Calculated properties

According to SevenNet-l3i5+D3(BJ) (machine-learned potential), Na incorporated on the In sublattice in corundum-type indium oxide (1 in 16) has a substitution energy E$_{sub}$ of 3.11 eV.
At the WC level, In incorporated on the Mg sublattice in magnesium metagermanate ilmenite (1 in 8) (remark: doubtful: it includes the strain energy of another functional's geometry) shows a substitution energy E$_{sub}$ of 4.88 eV.
According to r2SCAN+D3(BJ), H incorporated on the O sublattice (5-fold site) in gurimite (barium orthovanadate) (1 in 16) has a substitution energy E$_{sub}$ of 4.92 eV.
At the PET-OMat-S (machine-learned potential) level, Cu incorporated on the Pt sublattice in Cr3Si-type V$_{3}$Pt (1 in 8) shows a substitution energy E$_{sub}$ of 1.81 eV.
At the SG4 level, Sn incorporated on the Al sublattice (site 2 of 4) in Mo$_{3}$Al$_{8}$ (C2/m) (1 in 24) shows a substitution energy E$_{sub}$ of 1.03 eV.
According to HSE06, Ga incorporated on the Pt sublattice in A15 Mo$_{3}$Pt (Pm$\bar{3}$n) (1 in 8) has a substitution energy E$_{sub}$ of -0.51 eV.
At the HSE06 level, Zn incorporated on the Pd sublattice in Pd$_{3}$Au$_{3}$Ga$_{2}$ (P$\bar{6}$2m) (1 in 9) (remark: doubtful) shows a substitution energy E$_{sub}$ of 0.79 eV.
At the r2SCAN+D3(BJ) level, Bi incorporated on the Sn sublattice (site 2 of 4) in Sn$_{4}$GeS$_{4}$Se$_{6}$ (P3m1) (1 in 12) shows a substitution energy E$_{sub}$ of 1.18 eV.
At the HSE06 level, Sr substituting for Ca in Ca2Pd3Zn (R-3m) (1 in 8) shows a substitution energy E$_{sub}$ of 0.30 eV.
According to PET-OMat-S (machine-learned potential), Nb incorporated on the Ti sublattice in L12 TiCo$_{3}$ (Pm$\bar{3}$m) (1 in 8) has a substitution energy E$_{sub}$ of 0.49 eV.
According to SOGGA, P incorporated on the Bi sublattice (site 1 of 2) in Sc$_{4}$AsSbBi$_{2}$ (P2/m) (1 in 8) (remark: doubtful: it includes the strain energy of another functional's geometry) has a substitution energy E$_{sub}$ of -0.78 eV.
According to r²SCAN, Co substituting for Zn in chalcopyrite ZnGeP2 (I-42d) (1 in 8) has a substitution energy E$_{sub}$ of 0.72 eV.
At the TM level, B incorporated on the Si sublattice (site 3 of 3) in Si$_{5}$GeSn$_{4}$ (I$\bar{4}$m2) (1 in 15) (remark: doubtful: it includes the strain energy of another functional's geometry) shows a substitution energy E$_{sub}$ of 1.12 eV.
According to MACE-MPA-0 (machine-learned potential), S incorporated on the Te sublattice (next to 3 Na, 1 Sr and 2 Th) in Na$_{2}$SrThTe$_{4}$ (P2/m) (1 in 16) has a substitution energy E$_{sub}$ of -0.82 eV.
At the PBEsol level, Pb substituting for As in Pd7CuAs2 (I4/mmm) (1 in 6) (remark: doubtful: it relaxed to a cell whose proportions differ from the given one's by over 8%) shows a substitution energy E$_{sub}$ of 1.15 eV.
According to HSE06, Cd incorporated on the La sublattice in T′-phase lanthanum cuprate (1 in 10) (remark: doubtful: it includes the strain energy of another functional's geometry) has a substitution energy E$_{sub}$ of 8.67 eV.
According to r2SCAN+SOC, vanadium incorporated on the Ta sublattice in Ti$_{3}$TaC$_{2}$N$_{2}$ (R$\bar{3}$m) (1 in 4) has a substitution energy E$_{sub}$ of 0.39 eV.
At the r²SCAN level, Ti incorporated on the Ta sublattice in M-type gadolinium tantalate (C2/c) (1 in 4) shows a substitution energy E$_{sub}$ of 2.47 eV.
According to vdW-DF2, In incorporated on the Ge sublattice (next to 2 Ge, 2 Ta and 7 V) in Ta$_{3}$V$_{7}$Ge$_{6}$ (P$\bar{6}$2m) (1 in 12) (remark: doubtful: it includes the strain energy of another functional's geometry) has a substitution energy E$_{sub}$ of 1.66 eV.
At the BEEF-vdW level, Ta incorporated on the Ti sublattice (14-fold site) in Ti$_{2}$Ni$_{2}$Cu$_{2}$InAl (P$\bar{4}$m2) (1 in 8) (remark: doubtful: it includes the strain energy of another functional's geometry) shows a substitution energy E$_{sub}$ of 0.76 eV.
At the PBEsol level, Pd incorporated on the Cd sublattice in Cu$_{2}$CdSiS$_{4}$ (Pmn2$_{1}$) (1 in 4) shows a substitution energy E$_{sub}$ of 1.44 eV.
At the PET-OMAD-S+D3(BJ) (machine-learned potential) level, P incorporated on the S sublattice (site 3 of 5) in Zn$_{7}$S$_{5}$Te$_{2}$ (P1) (1 in 10) shows a substitution energy E$_{sub}$ of 1.93 eV.
At the LDA level, Ge incorporated on the S sublattice in tin disulfide (I4$_{1}$/amd) (1 in 16) (remark: doubtful: it includes the strain energy of another functional's geometry) shows a substitution energy E$_{sub}$ of 2.57 eV.
At the HSE06 level, Hf substituting for Ni in B2 NiAl (Pm-3m) (1 in 16) shows a substitution energy E$_{sub}$ of 3.23 eV.
According to r²SCAN, Si incorporated on the Bi sublattice in BiRhF$_{6}$ (R$\bar{3}$) (1 in 4) has a substitution energy E$_{sub}$ of -1.74 eV.
According to HSE06, Rh substituting for Ta in TaB2 (P-3m1) (1 in 18) (remark: doubtful: it includes the strain energy of another functional's geometry) has a substitution energy E$_{sub}$ of 1.30 eV.
According to r²SCAN, Pb substituting for Mg in Ca3MgN (Pm-3m) (1 in 8) has a substitution energy E$_{sub}$ of -2.16 eV.
At the LDA level, Ag substituting for Pt in orthorhombic PtSi (Pnma) (1 in 16) (remark: doubtful: it includes the strain energy of another functional's geometry) shows a substitution energy E$_{sub}$ of 2.17 eV.
At the WC level, Fe incorporated on the Sn sublattice in strontium stannate (Imma) (1 in 6) (remark: doubtful: it includes the strain energy of another functional's geometry) shows a substitution energy E$_{sub}$ of 1.50 eV.
At the r²SCAN level, Si substituting for P (site 4 of 4) in In3Al3P4As2 (P3m1) (1 in 12) shows a substitution energy E$_{sub}$ of 2.20 eV.
At the r²SCAN level, Si incorporated on the Cr sublattice (6-fold site) in C14 TiCr$_{2}$ (1 in 24) shows a substitution energy E$_{sub}$ of -1.90 eV.
According to PBEsol, Bi substituting for P in RbK2P (Fm-3m) (1 in 8) has a substitution energy E$_{sub}$ of -0.55 eV.